Calculations on TiVZn₄(110) in P4/mmm (t_film = 7.7 Å) with WC (remark: doubtful: it includes the strain energy of another functional's geometry) yield an E_surf of 2.11 J/m2.